{"compound": "regular Si-O bond near the interface of HfO2/nitrided SiO2 on Si(001)", "system": "1.4 Å into the amorphous SiO2 from interface 2, the first interface of SiO2 with HfO2, total charge 0, reaction: among the atoms of Si-O + a free H atom, a step that breaks Hf-O and Hf-O and forms Hf-O, Hf-O, Hf-O and O-H", "method": "RPBE", "remark": "one path at one site in one model; a more direct path may be much lower; the path may cross electronic states; may include a change elsewhere in the stack; not checked against measurements", "barrier for the forward reaction [eV]": 0.84}
{"compound": "intact Si-O bond near the interface of m-HfO2(001) on amorphous SiO2", "system": "0.6 Å into the amorphous SiO2 from interface 1, total charge 0, reaction: Si-O + HCl → Si-Cl + H-O", "method": "r2SCAN+rVV10", "remark": "one path at one site in one model; the bonds that change differ from those named; an end point may not be fully relaxed; not checked against measurements", "barrier for the forward reaction [eV]": 2.02, "energy of the transition state relative to the final state [eV]": 0.69, "energy of reaction (final minus initial state) [eV]": 1.33}
{"compound": "near-interface O vacancy in SiO2/Si(110)", "system": "2.6 Å into the amorphous SiO2 from interface 1, total charge 0, reaction: Si-Si + H2 → Si-H + H-Si", "method": "r2SCAN", "remark": "one path at one site in one model; may include a change elsewhere in the stack; not checked against measurements", "barrier for the forward reaction [eV]": 2.16, "energy of the transition state relative to the final state [eV]": 2.93, "energy of reaction (final minus initial state) [eV]": -0.77}
{"compound": "Ge dangling bond bonded to two O atoms and one Ge atom near the interface between GeO2 and Ge(001) in model 2", "system": "1.1 Å into the amorphous GeO2 from interface 1, total charge 0, reaction: Ge-H → H in one of that atom's back bonds", "method": "HSE06", "remark": "one path at one site in one model; the bonds that change differ from those named; not checked against measurements", "barrier for the forward reaction [eV]": 1.82, "energy of the transition state relative to the final state [eV]": 1.04, "energy of reaction (final minus initial state) [eV]": 0.79}
{"compound": "regular Si-N bond near the Si3N4/Si(001) interface", "system": "0.5 Å into the Si from interface 1, total charge 0, reaction: among the atoms of Si-N + HF, a step that breaks F-H and forms Si-F and N-H", "method": "RPBE", "remark": "one path at one site in one model; a more direct path may be much lower; not checked against measurements", "barrier for the forward reaction [eV]": 0.56, "energy of the transition state relative to the final state [eV]": 0.58}
{"compound": "an O vacancy near the interface of SiO2 on the polar faces of 4H-SiC (model 3)", "system": "0.6 Å into the amorphous SiO2 from interface 2, the C face, (000-1), of 4H-SiC against SiO2, total charge 0, reaction: Si-C + H2 → Si-H + H-C", "method": "HISS", "remark": "one path at one site in one model; may include a change elsewhere in the stack; not checked against measurements", "barrier for the forward reaction [eV]": 2.94, "energy of the transition state relative to the final state [eV]": 2.61, "energy of reaction (final minus initial state) [eV]": 0.33}
{"compound": "non-defective Ga-O bond near the SiO2-on-GaN interface (polar faces)", "system": "0.0 Å into the GaN from interface 1, the Ga face, (0001), of GaN against SiO2, total charge 0, reaction: Ga-O + H2O → Ga-OH + H-O", "method": "r2SCAN+rVV10", "remark": "one path at one site in one model; not checked against measurements", "barrier for the forward reaction [eV]": 0.13}
{"compound": "Ga dangling bond back-bonded to three N atoms near the interface of SiO2 on the polar faces of Al0.25Ga0.75N", "system": "0.6 Å into the Al0.25Ga0.75N from interface 1, the metal face, (0001), of Al0.25Ga0.75N against SiO2, total charge 0, reaction: among the atoms of Ga• + HCl, a step that breaks Ga-Cl, Ga-H, Ga-O and Cl-H and forms Al-Cl and O-H", "method": "HSE06", "remark": "one path at one site in one model; a more direct path may be much lower; not checked against measurements", "barrier for the forward reaction [eV]": 0.05, "energy of the transition state relative to the final state [eV]": 1.05}
{"compound": "V_O near the Al2O3/GaAs(001) interface (As-terminated GaAs)", "system": "2.2 Å into the amorphous Al2O3 from interface 1, the upper As-terminated (001) face of GaAs against Al2O3, total charge +1, reaction: H in the O vacancy → the vacancy + H on a nearby anion", "method": "HSE06", "remark": "one path at one site in one model; an end point may not be fully relaxed; more than one step, with one saddle converged; not checked against measurements", "barrier for the forward reaction [eV]": 1.94, "energy of the transition state relative to the final state [eV]": 0.43}
{"compound": "an O vacancy near the interface of HfO2/SiO2 on Si0.5Ge0.5(001) strained to Si", "system": "1.1 Å into the amorphous SiO2 from interface 1, the upper (001) face of Si0.5Ge0.5 against SiO2, total charge 0, reaction: Si-Si + H2O → Si-OH + H-Si", "method": "HSE06", "remark": "one path at one site in one model; may include a change elsewhere in the stack; not checked against measurements", "barrier for the forward reaction [eV]": 0.46, "energy of the transition state relative to the final state [eV]": 2.74, "energy of reaction (final minus initial state) [eV]": -2.28}
{"compound": "Si dangling bond back-bonded to three Si atoms near the HfO2/Si(001) interface", "system": "0.6 Å into the Si from interface 1, the upper (001) face of Si against HfO2, total charge 0, reaction: Si-F + H2O → Si-OH + HF", "method": "RPBE", "remark": "one path at one site in one model; the bonds that change differ from those named; an end point may not be fully relaxed; not checked against measurements", "barrier for the forward reaction [eV]": 0.70}
{"compound": "a Ge dangling bond (backed by two Si and one Ge) near the interface of SiO2 on relaxed Si0.5Ge0.5(001)", "system": "0.9 Å into the Si0.5Ge0.5 from interface 1, total charge 0, reaction: Ge• + H2S → Ge-SH + H", "method": "HSE06", "remark": "one path at one site in one model; the released atom ends up bonded, not free; not checked against measurements", "barrier for the forward reaction [eV]": 0.66, "energy of the transition state relative to the final state [eV]": 0.34, "energy of reaction (final minus initial state) [eV]": 0.33}